Calculations on sodium borohydride (Cc, no. 9) with DFT-PBE yield a modulus of rigidity of 5 GPa and an elastic modulus of 13 GPa.